First-principles data

1. (010)-oriented monoclinic BiHfO6Sr2 surface (space group P2_1/c), film thickness 6.0 Å: DFT-PBEsol (remark: doubtful: a missing or small moment may come from starting with too little spin, or none) average DOS within approximately ±0.2 eV of the Fermi level 0.395 states/eV per atom
2. rhombohedral Hf3InRh4 (space group R-3m), neutral vacancy on the Rh sublattice (VRh) (8-fold site), 32-atom cell, μi = μi(pure element): DFT-HSE06 (remark: doubtful: it includes the strain energy of another functional's geometry) E_f 1.73 eV
3. (11-20)-oriented rhombohedral ClFr2H surface (space group R-3m), film thickness 14.2 Å: GAM VBM depth below vacuum 3.45 eV
4. hexagonal B6MoV2 (space group P6/mmm), substitutional Mn on the vanadium site (Mn(V)), 1 of 6 replaced: mBEEF average DOS within approximately ±0.4 eV of the Fermi level 0.375 states/eV per atom, spin polarisation of the electronic states near the Fermi level 2.46 %, total magnetic moment per cell 2.826 μ_B, largest single-site spin moment (m_max) 3.085 μ_B
5. (100)-oriented tetragonal Ge2TaTi2 surface (space group P4/mbm), film thickness 13.5 Å: DFT-PBEsol work function Φ 4.25 eV
6. (101)-oriented tetragonal Cl2Co2O4Sr3 surface (space group I4/mmm), film thickness 7.6 Å: DFT-r2SCAN average DOS within approximately ±0.2 eV of the Fermi level 0.069 states/eV per atom, largest single-site spin moment (m_max) 2.395 μ_B
7. tetragonal IrPd3 (space group I4/mmm): DFT-PBEsol average DOS within approximately ±0.4 eV of the Fermi level 1.442 states/eV per atom
8. rhombohedral Al4O12Ti2Zr (space group R-3): DFT-HSE06 ΔH_mix relative to Al4Ti3O12 (R-3) and Al4Zr3O12 (R-3) -31.80 meV/atom
9. (100)-oriented tetragonal H5NiSr2 surface (space group I4mm), film thickness 10.3 Å: r²SCAN+rVV10 average DOS within approximately ±0.2 eV of the Fermi level 0.371 states/eV per atom
10. Nb3Au (space group P4/mmm), (110) surface, 7.1 Å film: DFT-PBEsol work function Φ 4.51 eV
11. orthorhombic Mo13Ti3 (space group Amm2), substitutional Nb on the Mo site (NbMo) (site 6 of 7), 1 of 26 replaced: vdW-DF3-opt2 (remark: doubtful: it includes the strain energy of another functional's geometry) energy of substitution 0.02 eV
12. Sr4PbS5 (space group I4/mmm): DFT-HSE06 cell parameter a 4.257 Å, lattice parameter c 30.14 Å, volumetric mass density 4.366 g cm⁻³, ⟨dNN⟩ 3.002 Å, shortest interatomic contact 2.985 Å
13. Cd2HgTe3 (space group Imm2), (010) surface, 20.7 Å film: DFT-PBEsol VBM depth below vacuum 5.01 eV
14. tetragonal LuPt2Si2 (space group P4/nmm), neutral Lu self-interstitial (Lu(i)), periodic cell with 30 atoms: HISS average DOS within approximately ±0.4 eV of the Fermi level 0.256 states/eV per atom
15. tetragonal Ag5Pt3 (space group P4/mmm), substitutional Cd on the Ag site (CdAg) (site 2 of 3), 1 of 20 replaced: DFT-r2SCAN cell parameter a 2.827 Å, lattice parameter c 16.49 Å, ⟨dNN⟩ (dopant site, 12-fold coordination) 2.877 Å, atomic volume change ΔΩ/Ω0 0.340 %
16. cubic CuIrSc2 (space group Fm-3m), neutral vacancy on the Sc sublattice (VSc), 32-atom cell, μi = μi(pure element): DFT-HSE06 (remark: doubtful: it includes the strain energy of another functional's geometry) E_f 3.35 eV
17. trigonal GeI2La2 (space group P-3m1), isolated sheet, 2 layers thick: r²SCAN+rVV10 cleavage energy Ecl 0.20 J/m^2
18. trigonal Bi2MgZr6 (space group P31m), neutral Mg self-interstitial (Mg(i)), 27-atom cell, μi = μi(pure element): DFT (LDA) (remark: doubtful: it includes the strain energy of another functional's geometry) E_f 1.96 eV
19. (100)-oriented tetragonal CaO6SrTi2 surface (space group I-42m), film thickness 5.4 Å: MACE-MPA-0 (machine-learned potential) specific surface energy 0.75 J/m^2
20. Sr2AgCu3P4 (space group P-4m2), neutral Cu vacancy (5-fold site), 30-atom cell: DFT-r2SCAN average DOS within approximately ±0.4 eV of the Fermi level 0.365 states/eV per atom
21. (110)-oriented orthorhombic CuSc2Y surface (space group Cmcm), film thickness 12.7 Å: DFT-PBEsol specific surface energy 1.44 J/m^2
22. AgAu8Zn6, (0001) thin film, roughly 11 angstroms thick, using the ordered phase's crystallographic axes: DFT-PBEsol cell parameter a 7.440 Å, ⟨dNN⟩ 2.609 Å, distance between the outermost atomic planes 8.470 Å
23. Hf2PtSe4Te2, neutral vacancy on the Te sublattice (VTe) (next to 3 Hf) in a sheet, periodic cell with 27 atoms: DFT (LDA) (remark: doubtful) VBM depth below vacuum 5.40 eV
24. orthorhombic GeMg2N4Ti (space group Pmn2_1): DFT-r2SCAN E_form -1.12 eV per atom
25. tetragonal AgNa2O4P (space group I-42m): SevenNet-0 (machine-learned potential) E_form -1.85 eV per atom
26. cubic F6Tl2V (space group Fm-3m), neutral Tl antisite on the vanadium site (Tl(V)), periodic cell with 36 atoms: DFT-PBEsol average DOS within approximately ±0.4 eV of the Fermi level 0.357 states/eV per atom, spin polarisation of the electronic states near the Fermi level 87.48 %, total magnetic moment per cell 2 μ_B, largest single-site spin moment (m_max) 0.559 μ_B
27. orthorhombic Cd3O4Zn (space group Cmmm), neutral vacancy on the Zn sublattice (VZn), 32-atom cell, μi = μi(pure element): DFT-PBEsol E_f 3.89 eV
28. (10-10)-oriented trigonal Ag3Ca2Mg surface (space group P-3m1), film thickness 13.0 Å: vdW-DF2 (remark: doubtful) average DOS within approximately ±0.2 eV of the Fermi level 0.565 states/eV per atom
29. monoclinic Ca2O3V (space group C2/m): r²SCAN+D3(BJ)-ATM largest single-site spin moment (m_max) 2.303 μ_B
30. (110)-oriented orthorhombic CaLa2Pd surface (space group Pnma), film thickness 9.0 Å: PET-OMAD-S (machine-learned potential) specific surface energy 0.86 J/m^2
31. (11-20)-oriented hexagonal CsLuTe2 surface (space group P6_3/mmc), film thickness 6.6 Å: DFT-HSE06 VBM depth below vacuum 4.25 eV
32. tetragonal B2Cu2O6Sr (space group I4/mcm), neutral F interstitial (F(i)), 44-atom cell, μi = μi(pure element): DFT-HSE06 (remark: not the ground state; doubtful: it includes the strain energy of another functional's geometry) E_f -0.69 eV